First-principles data

When Au substituting for Pt in Ca2RhPt3 (space group R-3m) (1 in 12) is calculated with PBEsol, the ΔE_sub is 0.61 eV. We ran r²SCAN+SOC on a W(Sc) center (next to 9 Ag and 1 Au) in Sc2AuAg3 (space group P4mm, #99) (1-in-8 replacement) (remark: doubtful: it includes the strain energy of another functional's geometry) and found that its ΔE_sub is 3.94 eV. We ran vdW-DF on a Bi(Si) center in ordered CaGe0.5Si0.5N2 (space group I-4, #82) (1-in-4 replacement) (remark: doubtful: it includes the strain energy of another functional's geometry) and found that its ΔE_sub is 6.39 eV. We ran revTPSS on a vanadium dopant on a Nb site in high-temperature tetragonal NbPO5 (1-in-4 replacement) (remark: doubtful: it includes the strain energy of another functional's geometry) and found that its ΔE_sub is 2.22 eV. When a Si(P) center (site 2 of 6) in Ga2B2P3Sb (space group P1, #1) (1-in-12 replacement) is calculated with MACE-MPA-0 (machine-learned potential), the ΔE_sub is 0.96 eV. When a Cs(K) center (next to 3 As, 6 K and 1 P) in K4ZnAsP (space group R3m, #160) (1-in-16 replacement) is calculated with PET-OMat-S (machine-learned potential), the ΔE_sub is 0.16 eV. We ran PET-OMat-S (machine-learned potential) on a Cu(Ag) center (next to 5 Ag, 4 Au and 3 In) in Au2Ag3In2 (space group C2/m, #12) (1-in-12 replacement) and found that its ΔE_sub is 0.25 eV. When a Cu(Ga) center (4-fold site) in Ca2ZnGa3Al4 (space group P-4m2, #115) (1-in-12 replacement) is calculated with r²SCAN, the ΔE_sub is -0.05 eV. When Ru substituting for Rh in RhIn2 (space group P4/mmm) (1 in 8) is calculated with r²SCAN+rVV10, the ΔE_sub is 0.69 eV. When Sn substituting for Pb in Yb2Au2Pb (space group P4/mbm) (1 in 6) is calculated with SG4 (remark: doubtful: it includes the strain energy of another functional's geometry), the ΔE_sub is -0.39 eV. When a Be(Si) center in Ta2Si (space group I4/mcm, #140) (1-in-8 replacement) is calculated with MS-B86bl (remark: doubtful: it includes the strain energy of another functional's geometry), the ΔE_sub is 0.52 eV. We ran PET-OMat-S (machine-learned potential) on Fe substituting for Rh in ScRhCu2 (space group P4/mmm) (1 in 8) and found that its ΔE_sub is 1.83 eV.